- Zr in P63/mmc, interstitial Ru: DFT-r2SCAN Ru site moment, m(Ru) 0.0 μB, trace of the relaxation volume tensor 17.1 Å3, minimum Ru-Zr distance 2.37 Å
- Mo in Im-3m, solute Ru on the (110) surface, unreconstructed, with the step along [1-11], on the vicinal (5 4 -1) surface with terraces 11.5 Å wide, one Ru per 8.1 Å of step, with Ru in place of a top-layer Mo atom at the step's foot: DFT-PBEsol Ru site moment, m(Ru) 0.0 μB
- IrO2 (iridium oxide) in P4_2/mnm, no. 136, Ru diffusion by exchange with a vacancy, occupying the Ir lattice site, associated with a missing Ir atom: RPBE on r2SCAN geometries magnetic moment of Ru in the lowest-energy state 0.52 μB